DFT results

compound; space group; method; volume [Å³/atom]
As4O2SeS3; Cm; r²SCAN+D3(BJ); 19.5